Computed values

At the PBE level, the neutral v_{H} defect in LiF₂H [R3̄m] ((0001) biaxial strain ε = -2% (indexed on the ordered crystal's axes), 32 atoms per cell) shows an average displacement of first-nearest-neighbor atoms away from the defect site of -0.120 Å and a largest displacement magnitude among host-lattice atoms of 0.120 Å.

At the r2SCAN level, the neutral Nb_{W} defect in NbWAlC [P6̄m2] (cell size N_atoms = 32) shows an average displacement of first-nearest-neighbor atoms away from the defect site of 0.020 Å and a largest displacement magnitude among host-lattice atoms of 0.064 Å.

At the PBEsol level, the neutral Li_{In} defect in tetragonal lithium indium oxide (biaxial ε_∥ = +1.2% on (001), 32 atoms/cell) shows an average displacement of first-nearest-neighbor atoms away from the defect site of -0.001 Å and a largest displacement magnitude among host-lattice atoms of 0.256 Å.

At the rev-vdW-DF2 level, the neutral v_{Si} defect (site 6 of 7) in GeSi₇C₄ [P3m1] (cell size N_atoms = 36) shows an average displacement of first-nearest-neighbor atoms away from the defect site of 0.038 Å and a largest displacement magnitude among host-lattice atoms of 1.917 Å.

According to PBE, a neutral Zn-on-S antisite in Zn2SSe [R3m] (28-atom cell) has an average displacement of first-nearest-neighbor atoms away from the defect site of 0.144 Å and a largest displacement magnitude among host-lattice atoms of 0.233 Å.

According to PBE, a neutral In vacancy in ScInN2 [R-3m] (32-atom cell) has an average displacement of first-nearest-neighbor atoms away from the defect site of 0.118 Å and a largest displacement magnitude among host-lattice atoms of 0.136 Å.

According to PBE, the neutral v_{O} defect (next to 1 Ga and 2 Ge) in α-Ga₄GeO₈ (cell size N_atoms = 26) has an average displacement of first-nearest-neighbor atoms away from the defect site of -0.104 Å and a largest displacement magnitude among host-lattice atoms of 0.369 Å.

At the LDA level, the neutral v_{N} defect in B₂NP [R3m] (cell size N_atoms = 28) shows an average displacement of first-nearest-neighbor atoms away from the defect site of -0.376 Å and a largest displacement magnitude among host-lattice atoms of 1.671 Å.

According to PBEsol, the neutral Ge_{C} defect in SnSi₂CGe₂ [P3m1] (cell size N_atoms = 24) (remark: doubtful: the result may have an error that comes from the set-up or the analysis) has an average displacement of first-nearest-neighbor atoms away from the defect site of 0.447 Å.

At the PBE level, the neutral v_{W} defect in NbW₂ [I4/mmm] (cell size N_atoms = 27) shows an average displacement of first-nearest-neighbor atoms away from the defect site of -0.055 Å and a largest displacement magnitude among host-lattice atoms of 0.075 Å.

At the PBEsol level, the neutral v_{Y} defect (site 1 of 2) in Y₂ScGaN₄ [R3m] (cell size N_atoms = 32) shows an average displacement of first-nearest-neighbor atoms away from the defect site of 0.146 Å and a largest displacement magnitude among host-lattice atoms of 0.155 Å.

At the PBE+D3(BJ) level, a neutral Te vacancy (site 2 of 2) in In4Te2SeS [P3m1] (32-atom cell) shows an average displacement of first-nearest-neighbor atoms away from the defect site of -0.338 Å and a largest displacement magnitude among host-lattice atoms of 0.355 Å.